Simulation summary

Task: estimate the r2SCAN+SOC result for monoclinic Ta3WAs4 (C2, #5).
Answer: density of states within about 0.2 eV of the Fermi level 0.405 states/eV per atom

Task: estimate the WC result for hexagonal W2AlC (P63/mmc, #194).
Answer: density of states within about 0.2 eV of the Fermi level 0.641 states/eV per atom

Q: What does r2SCAN+SOC give for tetragonal LaLuZrGa2 (I-4m2, #119) (under 2 GPa)?
A: The density of states within about 0.2 eV of the Fermi level is 0.961 states/eV per atom.

Q: What does HSE06 give for tetragonal Ca3PN3 (P4/mmm, #123)?
A: The density of states within about 0.2 eV of the Fermi level is 0.222 states/eV per atom, the shear modulus (Hill average) is 58.35 GPa, the Young's modulus (Hill average) is 139.1 GPa, the elastic constant C11 is 131.8 GPa, the elastic constant C12 is 28.77 GPa and the elastic constant C13 is 47.41 GPa.

Task: estimate the r2SCAN result for cubic ZrPtPdZn (F-43m, #216).
Answer: density of states within about 0.2 eV of the Fermi level 0.552 states/eV per atom, mean Fermi velocity 5.384 10⁵ m/s, Drude plasma energy (mean over directions) 5.071 eV and resistivity times mean free path, ρλ (mean over directions) 10.74 10⁻¹⁶ Ω m²

Task: estimate the r2SCAN result for orthorhombic VPt5 (Cmmm, #65) (keeping the TiPt5 lattice).
Answer: density of states within about 0.2 eV of the Fermi level 1.074 states/eV per atom, spin polarisation near the Fermi level 29.28 % and largest spin moment on one atom 1.514 μB

Q: What does LDA give for orthorhombic ScInSnAl (Pmmm, #47)?
A: The density of states within about 0.2 eV of the Fermi level is 0.454 states/eV per atom.

Q: What does HSE06 give for cubic ordered In0.875Al0.125 (Fm-3m, #225) (remark: doubtful)?
A: The density of states within about 0.2 eV of the Fermi level is 0.518 states/eV per atom.

Task: estimate the PBEsol result for cubic TaCoCu4 (F-43m, #216) (keeping the TaIrCu4 lattice).
Answer: density of states within about 0.2 eV of the Fermi level 0.429 states/eV per atom and largest spin moment on one atom 0.272 μB

Task: estimate the HSE12s result for CaLu2AlO (P4/mmm) (on the lattice of CaY2AlO).
Answer: density of states within about 0.2 eV of the Fermi level 0.461 states/eV per atom

Q: What does rVV10+SOC give for tetragonal AgNi7 (P4/mmm, #123) (keeping the AgCu7 lattice)?
A: The density of states within about 0.2 eV of the Fermi level is 1.575 states/eV per atom, the largest spin moment on one atom is 0.640 μB and the largest orbital moment on one atom, in size is 0.057 μB.

Task: estimate the HSE06 result for orthorhombic HfMo3C4 (Cmmm, #65).
Answer: density of states within about 0.2 eV of the Fermi level 0.417 states/eV per atom, shear modulus (Hill average) 207.1 GPa, Young's modulus (Hill average) 516.6 GPa, Poisson's ratio (Hill average) 0.247, longitudinal speed of sound in a polycrystal 7.823 km/s and transverse speed of sound in a polycrystal 4.535 km/s